Computed values

Within r2SCAN, Rh (Fm-3m) (in uniaxial strain normal to (111), lateral lattice held) (remark: run without spin, though a magnetic state lies lower at the highest stress; past the first instability in r2SCAN) is found to have a stored elastic energy at 12% elongation of 233.6 meV/atom, a stored elastic energy at 15% elongation of 333.0 meV/atom, a stored elastic energy at 18% elongation of 437.4 meV/atom, a stored elastic energy at 21% elongation of 543.8 meV/atom, a stored elastic energy at 24% elongation of 649.7 meV/atom and a stored elastic energy at 27% elongation of 753.3 meV/atom.

Within r2SCAN+rVV10 + transition-state theory with a kT/h prefactor, a regular Al-O bond near the interface of amorphous Al2O3 on amorphous InGa3Zn2O8 (0.1 Å into the amorphous InGa3Zn2O8 from interface 1, total charge 0, reaction: among the atoms of Al-O + H2, a step that breaks In-O and H-H and forms In-H, Zn-O and O-H) (remark: one path at one site in one model; a more direct path may be much lower; not checked against measurements) is found to have a log10 of the ZPE-corrected forward rate constant in s⁻¹ at 125 °C of 2.2 and a log10 of the ZPE-corrected forward rate constant in s⁻¹ at 400 °C of 6.8.

Within r2SCAN + Boltzmann transport, a single F adatom per surface supercell on the Al-terminated (100) face of CsCl-structured RuAl (142 Å² surface supercell) (remark: this method missed its lab check on pure metals; a wider cell would probably scatter more) is found to have a non-specularity 1 − p of electron scattering (0 if specular) of 0.022, a Δρ·d per surface, thick-film limit of 0.18 μΩ cm nm, a diffuse surface scattering cross section per defect of 1.2 Å² and an increase in ρt over the clean surface, normalized to 1 defect per nm² of 0.10 μΩ cm nm.

Within r2SCAN+rVV10, a shorted capacitor of tetragonal (P4mm) PbTiO3 (001) between SrO-ended SrIrO3(001) electrodes (17 cation planes thick, ending in TiO2, cubic perovskite SrIrO3 strained to fit the film, abrupt single-domain model, planes counted from the interface that the polarization points away from) (remark: not checked against measurements) is found to have an out-of-plane polar shift between the cation and anion sublattices at cation layer 1 of 0.22 Å, an out-of-plane polar shift between the cation and anion sublattices at cation layer 2 of 0.23 Å, an out-of-plane polar shift between the cation and anion sublattices at cation layer 3 of 0.20 Å, an out-of-plane polar shift between the cation and anion sublattices at cation layer 4 of 0.23 Å, an out-of-plane polar shift between the cation and anion sublattices at cation layer 5 of 0.20 Å and an out-of-plane polar shift between the cation and anion sublattices at cation layer 6 of 0.24 Å.

An O atom (bonded to 2 Ga and 2 Zn; 2.70 Å from the defect) at an O vacancy holding two H (charge +2; as one H on metal and a hydroxyl; the missing O was bonded to 2 Ga and 1 Zn; nearest metals Ga at 1.8 Å, Zn at 1.9 Å, Ga at 2.0 Å, Ga at 3.2 Å and Ga at 3.4 Å) in a-InGaZnO (In:Ga:Zn = 1:1:4) was studied in HSE06 on r2SCAN geometries (remark: such values missed their lab check; a learned potential made the glass), where its ¹⁷O quadrupolar coupling constant C_Q equals 4.24 MHz.

Within scalar-relativistic PBE0, the isolated neutral C–Ta diatomic system (lowest state found, impact parameter b = 0, vs. Ecm) (remark: not checked against measurements; lacks spin-orbit coupling, which matters here) is found to have a minimum internuclear distance at a collision energy of 1 eV of 1.332 Å, a minimum internuclear distance at a collision energy of 3 eV of 1.292 Å, a minimum internuclear distance at a collision energy of 10 eV of 1.194 Å, a minimum internuclear distance at a collision energy of 30 eV of 1.043 Å and a minimum internuclear distance at a collision energy of 100 eV of 0.834 Å.

A surface Ru atom (bonded to 9 Ru, and to S of the adsorbate; 1.2 Å below the adsorbate-free surface's top heavy atom) beside intact adsorbed H2S on (0001) face of ruthenium with 25% of its hcp hollows filled by oxygen in a 2×2 superstructure (surface coverage 0.99 nm⁻²) was studied in RPBE ΔSCF on r2SCAN+rVV10 geometries, where its Ru 3d5/2 binding energy (referenced to the Fermi level, calibrated to one measured line) equals 279.68 eV and its Ru 3d5/2 binding energy shift relative to the substrate peak equals -0.32 eV.

Within r2SCAN, N_i diffusion in IrSi (Pnma) (highest-lying saddle-point configuration for nitrogen migration in the [010] direction, 2-fold coordinated by silicon) (remark: rough, from a coarse k-mesh) is found to have a relaxation volume of 8.1 Å3.